Computed values

rearranged form of α-cristobalite SiO2(101) with NH2, after replacing 1.2 NH2 per nm² by Cl, surface area of 1.63 nm² per cell
functional: r²SCAN+rVV10
remark: the surface is metastable, as it has a lower form
highest occupied level of the slab's upper half (relative to vacuum): -6.15 eV
lowest unoccupied level of the slab's upper half (relative to vacuum): -0.81 eV